formula; space group; system; functional; remark; result
Ga3AlN4; Pm; -1.5% biaxial strain in the (001) plane; GFN1-xTB (tight binding); -; "energy difference ΔE with respect to the unstrained lattice 3.644 meV per atom; mean biaxial stress (tension positive) -3.104 GPa"
Mg4As2BrCl; P2/m; -; PBE+D3; doubtful: it includes the strain energy of another functional's geometry; heat of formation -1.1 eV/atom
GaAlN2; P3m1; -; PET-OMAD-S (machine-learned potential); -; V/N 11 Å3/atom
In2GaAlP2As2; Cm; -; DFT (PBE); -; "ρ 4.475 g/cm³; avg. NN distance r_NN 2.461 Å; lattice parameter a 13.57 Å; unit-cell edge length b 8.258 Å; length of lattice vector c 9.837 Å; cell angle beta (conventional cell) 133.6 °"
InAuS3; Cc; +1.5% biaxial strain in the (001) plane; DFT (PBEsol); doubtful; m_h* (harmonic average over directions) 1.398 m_0
Zn7S4Se3; R3m; +1.5% biaxial strain in the (0001) plane; DFT (PBEsol); -; "lattice parameter a 3.928 Å; length of lattice vector c 66.00 Å; ρ 4.647 g/cm³; avg. NN distance r_NN 2.361 Å; shortest Se–X distance (X in the first shell) 2.423 Å; longest Se–X distance (X = first-shell neighbor) 2.450 Å"
VWC; Pmn21; -1.6% uniaxial strain along [100]; r2SCAN meta-GGA; -; calculated energy gap 0.0 eV
GeSi2; Cm; +2% uniaxial strain along [100], other dimensions held; Tersoff (force field); -; "energy difference ΔE with respect to the unstrained lattice 4.267 meV per atom; applied uniaxial stress (σ > 0 for tension) 3.239 GPa"